Within r2SCAN, an O atom (bonded to 2 In and 1 Zn; 3.59 Å from the defect) at interstitial H (charge -1; as a hydroxyl; nearest metals In at 2.5 Å, Zn at 2.5 Å, In at 2.8 Å, Ga at 2.9 Å and In at 3.0 Å) in low-density non-crystalline InGaZnO4 (mass density 4.75 g/cm³) (remark: such values missed their lab check; a learned potential made the glass; metals trap two of the electrons, and in HSE06 such forms are almost never as stable as charge +1) is found to have a NQCC C_Q for ¹⁷O of 5.57 MHz and a quadrupolar asymmetry of 0.50.
[Ge(H2O)4]²⁺(aq) + Cl⁻(aq) ⇌ [GeCl(H2O)2]⁺(aq) + 2 H2O was studied in PBE0-D3(BJ)/SMD//B3LYP-D4 with no outer waters (remark: the same calculation in ωB97M-V/SMD missed its lab check; the method's mean absolute error on like measurements is 8.8 log units), where its decadic logarithm of the complexation constant at 25 °C equals 16.1.
hydrogen interstitial (H_i) in a-In-Ga-Zn-O with In:Ga:Zn = 2:2:1 (168-atom sample no. 8) was studied in HSE06 + transition-state theory with r2SCAN prefactors (remark: a learned potential made the glass; the activation energy is too high, to judge by measurements), where its E_a of defect diffusion in charge state +1, 100–400 °C equals 1.30 eV and its log10 of the diffusion pre-exponential factor D_0 in cm²/s, charge state +1, 100 to 400 °C equals -0.8.
Within r2SCAN+rVV10, the reaction Si(nPr)(OMe)3 → C6H15O3Si* + H* (by C-H scission; Si(nPr)(OMe)3 = trimethoxy(propyl)silane) on clean Pt(111) (1.07 nm² cell) (remark: this method missed its lab check on barriers; its electronic state is in doubt) is found to have an E_TS − E_IS, with the adsorbed state as initial state (IS) of 0.74 eV and a transition-state energy relative to the separated reactants of -0.75 eV.
An In atom (bonded to 5 O; 2.49 Å from the defect) at interstitial H (charge +1; as a hydroxyl; nearest metals In at 2.5 Å, Zn at 2.5 Å, In at 2.7 Å, In at 2.7 Å and Zn at 2.7 Å) in amorphous In-Ga-Zn oxide (In:Ga:Zn = 1:1:2) was studied in HSE06 on r2SCAN geometries (remark: such values missed their lab check, which had only other elements; a learned potential made the glass), where its ¹¹⁵In quadrupolar coupling constant C_Q equals 217 MHz.
The etch step (*O)3GeF + H2O(g) → (*O)2GeF(OH) + *OH (H2O breaking the Ge-O back bond; Ge in place of the reacting Si atom) on (101) surface of α-cristobalite SiO2 with a single-silanol density of 4.9 nm⁻² (1.63 nm² cell) was studied in HSE06-D3(BJ)//r2SCAN+rVV10, where its theoretical E_gap (thin slab, incl. surface states, before reaction) equals 7.53 eV, its slab HOMO energy vs. vacuum before the reaction step equals -9.20 eV, its position of the slab's lowest empty level prior to reaction, with the vacuum level set to zero equals -1.67 eV, its theoretical band gap of the thin slab at the transition state, including surface states equals 7.26 eV and its theoretical electronic band gap of the product-adsorbed thin slab, with surface states included equals 7.28 eV.
Within B3LYP-D4/C-PCM with 12 explicit outer waters, [Fe(H3SiO4)(OH)(H2O)4]⁺ in aqueous solution (octahedral, sextet, ligand bound by 1 O, protonated at O ×3; ligand, in any protonation state: silicate) is found to have a mean Fe–O_ligand bond distance of 1.874 angstrom, a Fe–O(H) bond length (avg.) of 1.922 angstrom, an average iron–water bond length of 2.154 angstrom, a n_HB donated to outer-shell waters of 9 and a n_HB accepted from outer-shell waters of 6.
Within r2SCAN+rVV10, SiCl4 adsorbed on bare zinc-blende ZnS(110) (coverage 0.82 per nm², reacted: split into SiCl3 (on S and Zn) and Cl (on Zn), 1 Si-Cl bond opened) (remark: this method missed its lab check; other products may be lower) is found to have a reactive adsorption energy relative to the gas-phase molecule (negative = exothermic) of -0.68 eV.